Calculated properties

a V_O complex with 2 N replacing 2 neighboring O, near the a-HfO₂/a-SiO₂ interface (1.2 Å from interface 1 on the amorphous HfO₂ side) was studied in r2SCAN (remark: one site in one model; a nearby site is lower; a lower state of another sort isn't counted; a lower structure may be missing; not checked against measurements), where its passivation reaction energy (negative if exothermic) exchanging atoms with N2 molecules and O2 molecules (Fermi level at mid-gap of amorphous HfO2) equals 6.67 eV.